Simulation summary

Calculations on HfTa3In8 (I4/mmm) with DFT (PBEsol) yield a transverse speed of sound in a polycrystal of 1.901 km/s and an elastic Debye temperature of 228.9 K.